crystal	case	functional	remark	quadrupole coupling C_Q of ¹⁷O [MHz]	field-gradient asymmetry η
non-crystalline InGaZnO₄ formed by cooling at 3 kelvin per picosecond	O atom (bonded to 4 In; 3.68 Å from the defect) at interstitial H (charge -1; as H on metal; nearest metals Zn at 1.6 Å, Zn at 1.7 Å, Ga at 2.7 Å, In at 2.9 Å and In at 3.3 Å)	r²SCAN	such values missed their lab check; a learned potential made the glass; usually not the lowest form at this charge	2.92	0.30